DFT results

We ran DFT-r2SCAN on Cu2Ni2Mg7 in #12 and found that its magnitude of CQ(Cu) is 11.9 MHz and its highest-frequency Cu NQR line is 6.38 MHz.